{"formula": "La3NiBi", "sg": "R-3m, #166", "xc": "MACE-MPA-0 (machine-learned potential)", "volume [Å³/atom]": 31.1}
{"formula": "Pt3Al", "sg": "I4/mcm, #140", "xc": "OFR2", "density of states within about 0.4 eV of the Fermi level [states/eV per atom]": 0.506}